(10-10) La₂S₂Te surface in P-3m1, #164, outermost layer a half-occupied layer of Te, subsurface LaS by r2SCAN+rVV10 → Δz of surface Te (positive away from the slab center) -0.12 Å